First-principles data

Hg3TaOF5 (P1) / G0W0 with the Bethe-Salpeter equation (from r²SCAN) / calculated optical energy gap from BSE on top of G0W0 3.66 eV / G0W0-BSE energy of the first direct exciton 3.72 eV / calculated E_b of the optical-gap exciton 0.49 eV
Na2Ta2O5F2 (I41md) / G0W0 with the Bethe-Salpeter equation (from r²SCAN) (remark: estimated for the indirect exciton, with the direct one at 5.09 eV) / calculated optical energy gap from BSE on top of G0W0 4.95 eV